First-principles data

1. LaY2Pt [Pnma]: DFT-r2SCAN average on-site plus induced spin moment μs per La 0.30 μB, average on-site plus induced spin moment μs per Y 0.25 μB
2. LiTmSn [P63mc]: DFT-r2SCAN reflectance at a wavelength of 450 nm 41 %, reflectance at a wavelength of 550 nm 50 %, reflectance at a wavelength of 633 nm 55 %, reflectance at a wavelength of 650 nm 55 %
3. Rb3Ho2SbTe6 [C2/m]: r2SCAN+rVV10 volume 36.6 Å³/atom
4. Ca3CoNb2O9 [P21/c]: r2SCAN+U stiffness coefficient c44 68.7 GPa, stiffness coefficient c55 76.0 GPa, stiffness coefficient c66 75.1 GPa, stiffness coefficient c15 6.0 GPa, stiffness coefficient c25 4.9 GPa, stiffness coefficient c35 -1.7 GPa
5. Ca2PtCu [Amm2]: DFT-r2SCAN interband imaginary permittivity ε″ at 0.5 eV 16, interband imaginary permittivity ε″ at 0.75 eV 17, interband imaginary permittivity ε″ at 1 eV 19, interband imaginary permittivity ε″ at 1.25 eV 20, interband imaginary permittivity ε″ at 1.5 eV 19, interband imaginary permittivity ε″ at 2 eV 13
6. Ba2PtCmO6 [Fm-3m]: DFT-r2SCAN total magnetic moment 6 μB per formula unit, magnetization 0.46 T, Fermi-level spin polarization 100 %
7. V2Al5Ge5 [Cmcm]: DFT-r2SCAN position of the reflectivity dip 720 nm, reflectance R(λ_dip) 53 %
8. C6H10F6N2Si [P2/c]: r2SCAN+rVV10 ΔEf -1.10 eV/atom
9. UO2(C2O4)·3H2O [P21/c]: r2SCAN+rVV10 6d orbital population per U atom (occupied states) 1.7, U 6d-band center vs. VBM (occupied states) -3.51 eV, 5f orbital population per U atom (occupied states) 2.6, U 5f-band center vs. VBM (occupied states) -1.69 eV, 1s orbital population per H atom (occupied states) 0.4, H 1s-band center vs. VBM (occupied states) -6.58 eV
10. Tl6MnNbS8 [P-43m]: r2SCAN+rVV10 electron DOS mass mde 0.99 m0, NC (300 K) 2.5e+19 per cm³, energy offset of the next same-spin conduction band 0.00 eV, absolute energy difference between the majority- and minority-spin conduction band edges 0.75 eV, hole mass 0.25 m0, density of states effective mass of holes 0.52 m0
11. C9H12O3S [P21]: r2SCAN+rVV10 calculated smallest valence-to-conduction band separation at the same k-point 3.94 eV
12. La2RuPd [Amm2]: DFT-r2SCAN magnitude of CQ(Pd) 186 MHz, highest Pd NQR frequency 54.3 MHz
13. RbAgMoBr6 [C2/c]: r2SCAN+U+rVV10 average Bader volume of Rb 29.4 Å³, average Bader volume of Ag 18.0 Å³, average Bader volume of Mo 15.2 Å³, average Bader volume of Br 37.6 Å³
14. Zr2Ti4Au3N3 [C2/c]: DFT-r2SCAN orbital-resolved DOS at EF for Zr 4d (eV⁻¹ per Zr atom) 0.56, orbital-resolved DOS at EF for Ti 3d (eV⁻¹ per Ti atom) 0.84, orbital-resolved DOS at EF for Au 5d (eV⁻¹ per Au atom) 0.13, orbital-resolved DOS at EF for N 2p (eV⁻¹ per N atom) 0.081
15. Ca2Cu2Ga [Immm]: DFT-r2SCAN nearest-neighbour Cu–Ga distance 2.53 Å, nearest-neighbour Ca–Cu distance 3.06 Å
16. Zr6FeBi2 [P-62m]: DFT-r2SCAN fractional change in magnetic moment per fractional change in volume 2.15, incompressibility K 104 GPa
17. Cs2BaCeO4 [P2/m]: r2SCAN shifted to the HSE06 gap E_onset (direct absorption, α = 1/μm) 3.94 eV, calculated energy difference ΔE (absorption onset minus band gap) 0.37 eV, E_onset (direct absorption, α = 10/μm) 4.28 eV, linear absorption coefficient (direct transitions, 589 nm) 0.00 per μm, ideal solar cell efficiency for a 0.5 μm thick absorber with direct absorption only 0.1 %
18. C16H20Cu2MgN2O22 [P-1]: DFT-HSE06 calculated bandgap 3.60 eV
19. BaMg2In4Al [R-3m]: DFT-r2SCAN ΔEf -0.22 eV/atom
20. Rb4OCl [C2/c]: r2SCAN+rVV10 orbital-resolved DOS at EF for O 2p (eV⁻¹ per O atom) 0.089, orbital-resolved DOS at EF for Cl 3p (eV⁻¹ per Cl atom) 0.033
21. Sc3Fe [Cmcm]: DFT-r2SCAN bulk modulus B 61 GPa
22. TlCaFe2Br8 [P1]: r2SCAN+U+rVV10 ΔEf -1.10 eV/atom
23. TlCoUSe3 [Cmcm]: DFT-HSE06 calculated bandgap 1.71 eV
24. Cs3CeY2S6 [C2/m]: DFT-HSE06 calculated bandgap 2.78 eV